{"compound": "Ti on Hf's site near the interface of monoclinic HfO2(001) on amorphous SiO2", "system": "m-HfO2, 0.8 Å from interface 2, 7×O coordination", "method": "DFT-HSE06", "remark": "one site in one model; this method missed its lab check", "transition level above valence band of monoclinic HfO2 (0/-1) [eV]": 4.55, "transition level below conduction band of monoclinic HfO2 (0/-1) [eV]": 1.13, "transition level above valence band of amorphous SiO2 (0/-1) [eV]": 5.16, "transition level below conduction band of amorphous SiO2 (0/-1) [eV]": 2.31}